We ran RPBE on cubic CaKO6TaZr (space group No. 216) and found that its calculated band gap Eg is 2.83 eV.
We ran DFT (PBEsol) on rhombohedral GeI3Tl (space group No. 160) and found that its calculated lowest direct band-gap energy E_dir is 0.460 eV.
When AlBP2 (space group P-3m1) (at 0.5 GPa) is calculated with PBE+D3(BJ), the DOS within ~0.2 eV of EF is 0.297 states/eV per atom.
When trigonal ordered Cd0.5Hg0.5Se0.5Te0.5 (space group No. 156) is calculated with PET-OMat-S (machine-learned potential), the G_VRH is 13.90 GPa, the Young's modulus E in the Hill approximation is 37.08 GPa, the single-crystal elastic constant C11 is 57.69 GPa, the single-crystal elastic constant C12 is 31.23 GPa, the single-crystal elastic constant C13 is 23.12 GPa and the single-crystal elastic constant C33 is 63.86 GPa.
When CsKBrI (space group P4mm) is calculated with LAK, the directional harmonic mean hole mass ⟨1/mh*⟩⁻¹ is 1.417 m_0.
When tetragonal intermetallic Fe8Co7Ni (space group No. 123) (under 3 GPa pressure) is calculated with DFT (PBE), the ΔV/V0 is -1.559 %.
We ran DFT (PBEsol) on Ni2Pt2GeSi3 (space group Pm) and found that its length of lattice vector a is 5.873 Å, its unit-cell edge length b is 3.497 Å, its length of lattice vector c is 10.70 Å, its mass per unit volume is 10.04 g/cm3, its mean NN distance is 2.352 Å and its conventional unit cell angle β is 90.05 °.
When monoclinic ordered In0.5Ga0.25Al0.25N (space group No. 8) (uniaxial strain ε = +1% along [100]) is calculated with HSE06@PBE, the calculated band gap Eg is 1.72 eV.